First-principles data

## gas-phase dissociation MoO2Cl(NEt2)⁺ → MoO2(NEt2)⁺ + Cl
ωB97M-V//ωB97X-D3(BJ) results
remark: not checked against measurements; the ion is at best metastable
dissociation energy at 0 K: 3.40 eV

## gas-phase dissociation SiH2(NEt2)2⁺ → SiH(NEt2)2 + H⁺
ωB97M-V//ωB97X-D3(BJ) results
remark: not checked against measurements
dissociation energy at 0 K: 9.93 eV

## gas-phase F-loss channel [SnF$_2$(OH)]⁺ → [SnF(OH)]⁺ + F
ωB97M-V//ωB97X-D3(BJ) results
remark: not checked against measurements
dissociation energy at 0 K: 3.52 eV

## the gas-phase dissociation ZrF2(NH2)⁻ → ZrF(NH2) + F⁻
ωB97M-V//ωB97X-D3(BJ) results
remark: not checked against measurements; a ground state's spin is unsure
dissociation energy at 0 K: 4.32 eV

## the gas-phase dissociation Ti(NMe2)⁻ → Ti + NMe2⁻
ωB97M-V//ωB97X-D3(BJ) results
remark: not checked against measurements; a ground state's spin is unsure
dissociation energy at 0 K: 2.99 eV

## gas-phase dissociation Pt(CO)2(NCMe)⁺ → Pt(CO)(NCMe) + CO⁺, NCMe: acetonitrile
ωB97M-V//ωB97X-D3(BJ) results
remark: not checked against measurements
dissociation energy at 0 K: 7.73 eV

## anion fragmentation (WF$_5$(SH)⁻ → WF$_5$ + SH⁻, gas phase)
ωB97M-V//ωB97X-D3(BJ) results
remark: not checked against measurements
dissociation energy at 0 K: 3.33 eV

## gas-phase dissociation GeMeCl⁻ → GeMe + Cl⁻
ωB97M-V//ωB97X-D3(BJ) results
remark: not checked against measurements
dissociation energy at 0 K: 1.55 eV

## the gas-phase dissociation CaMe⁻ → Ca + CH3⁻
ωB97M-V//ωB97X-D3(BJ) results
remark: not checked against measurements
dissociation energy at 0 K: 2.23 eV

## bond cleavage in the gas-phase Ta(SH) anion yielding neutral Ta and the SH anion
ωB97M-V//ωB97X-D3(BJ) results
remark: not checked against measurements; an atom's spin-orbit lowering may be too small
dissociation energy at 0 K: 1.88 eV

## the gas-phase dissociation CH2NMe2⁺ → NMe2⁺ + CH2, parent molecule: dimethylaminomethyl radical
ωB97M-V//ωB97X-D3(BJ) results
remark: not checked against measurements; a ground state's spin is unsure; the ion is taken intact, though it has a lower isomer
dissociation energy at 0 K: 7.44 eV

## gas-phase dissociation InCl3(NHMe2)⁻ → InCl3⁻ + HNMe2
ωB97M-V//ωB97X-D3(BJ) results
remark: not checked against measurements
dissociation energy at 0 K: 0.47 eV

## the gas-phase dissociation Mo(NH3)⁻ → Mo⁻ + NH3
ωB97M-V//ωB97X-D3(BJ) results
remark: not checked against measurements; the ion is at best metastable
dissociation energy at 0 K: -0.09 eV

## gas-phase dissociation MoCl3(NMe2)⁻ → MoCl2(NMe2)⁻ + Cl
ωB97M-V//ωB97X-D3(BJ) results
remark: not checked against measurements
dissociation energy at 0 K: 4.25 eV

## anion fragmentation (ZnCl(O$_2$CH)⁻ → ZnCl + O$_2$CH⁻, gas phase)
ωB97M-V//ωB97X-D3(BJ) results
remark: not checked against measurements
dissociation energy at 0 K: 1.92 eV

## gas-phase dissociation BCl2(NEtMe)⁻ → BCl2 + NEtMe⁻
ωB97M-V//ωB97X-D3(BJ) results
remark: not checked against measurements; the ion is at best metastable; a dipole-bound anion wouldn't show in this basis
dissociation energy at 0 K: 4.08 eV